{"formula": "Cu3Nb3NiTi", "sg": "No. 25", "xc": "GGA-PBEsol", "DOS near E_F (about ±0.4 eV) [states/eV per atom]": 0.769, "mixing enthalpy with respect to Pmm2 Ti4NiCu3 and Pmm2 Nb4NiCu3 [meV/atom]": 2.394}
{"formula": "GeOsSc", "sg": "No. 189", "case": "(10-10) facet, 18.0 Å thick film", "xc": "r2SCAN+SOC", "work function [eV]": 4.10}